Simulation summary

Ru₂Cu₇PtAl₄ (space group No. 38) by r2SCAN+SOC (remark: doubtful: it includes the strain energy of another functional's geometry) → formation energy referenced to the I4mm phases of RuCu₄Al₂ and RuPt₄Al₂ -54.72 meV per atom
RuCuPt3Al2 (space group I4mm) by MACE-MPA-0 (machine-learned potential) → formation energy referenced to the I4mm phases of RuCu₄Al₂ and RuPt₄Al₂ -108.7 meV per atom